Zr at the Σ5 (310)[001] symmetric tilt grain boundary in bcc Mo, most stable site, one solute atom per 0.78 nm²
functional: r2SCAN meta-GGA
shortest Zr–Mo interatomic distance involving the solute: 2.71 angstrom
q_Bader of the Zr solute: 1.21 e
Voronoi volume of the Zr solute: 18.5 Å^3